Simulation summary

* monoclinic Sr<sub>5</sub>MgSe<sub>4</sub>S<sub>2</sub> in C2/m, monoclinic: PBEsol hole eff. mass (directional harmonic avg.) 0.427 m_e, Voigt–Reuss–Hill shear modulus 30.34 GPa, Hill Young's modulus E<sub>H</sub> 75.50 GPa, maximum phonon frequency at Γ (simulation cell) 235.4 cm-1, ν (Hill average) 0.244, polycrystalline longitudinal elastic wave velocity v<sub>l</sub> 4.575 km s⁻¹
* LaLu3S8 in P1: HSE06 electron effective mass 0.44 m_e
* orthorhombic Cu<sub>2</sub>CdSiS<sub>4</sub> in Pmn2<sub>1</sub>, orthorhombic, -0.75% uniaxial strain along [010]: GW (G0W0 from r2SCAN) (remark: doubtful: the differences between the cells may be largely numerical noise or rounding) calculated electronic band gap 1.89 eV [measured: unstrained Cu2CdSiS4 (wurtz-stannite, Pmn21): band gap 2.45 eV (300 K, indirect)]
* cubic strontium aluminum niobate in Fm-3m, cubic, +3% biaxial strain in the (111) plane, other dimensions held: HSE06 calculated electronic band gap 4.38 eV
* monoclinic Sr<sub>2</sub>AgAuO<sub>4</sub> in C2/m, monoclinic, +1% biaxial strain in the (100) plane: PBEsol volume per atom 15.5 Å3/atom
* BeHg3S4 in I-42m: LDA electron effective mass 0.06 m_e
* monoclinic PdAuZn in Cm, monoclinic, -2.25% biaxial strain in the (001) plane: PET-OMat-S (machine-learned potential) lowest Γ-point phonon frequency excluding acoustic modes (imaginary reported as negative) 72.07 cm-1
* rhombohedral Mg<sub>2</sub>Hg<sub>2</sub>ZnSe<sub>5</sub> in R3m, rhombohedral: PET-OMat-S (machine-learned potential) lowest Γ-point phonon frequency excluding acoustic modes (imaginary reported as negative) 19.93 cm-1, directionally averaged lattice thermal conductivity κ<sub>L</sub> at room temperature 1.791 W/(m K), κ<sub>L</sub> (⊥ c, 300 K) 2.182 W/(m K), κ<sub>L</sub> along the c axis at room temperature 1.009 W/(m K), κ<sub>l</sub>,avg (300 K, no isotope scattering) 1.817 W/(m K)
* hexagonal Sc<sub>3</sub>IrIn<sub>2</sub>Al<sub>3</sub> in P-62m, hexagonal: PET-OMAD-S (machine-learned potential) stiffness matrix element C44 71.60 GPa, ν (Hill average) 0.258, polycrystalline longitudinal elastic wave velocity v<sub>l</sub> 4.934 km s⁻¹, S-wave velocity of the polycrystalline material 2.820 km s⁻¹, Debye temperature Θ<sub>D</sub> from the average sound velocity 349.0 K
* SrZnInCd2 in C2: OFR2 volume per atom 24.3 Å3/atom
* Zn3Se2Te in P3m1: r2SCAN crystal density 5.404 g/cm³, nearest-neighbor distance averaged over all atoms 2.484 Å, unit cell dimension a 4.109 Å, c-axis length 20.25 Å, mean bond length between the Zn site and its 4 nearest neighbours 2.523 Å
* MnCoPtNi in Pmmm, -0.75% biaxial strain in the (001) plane: PBEsol volume per atom 11.8 Å3/atom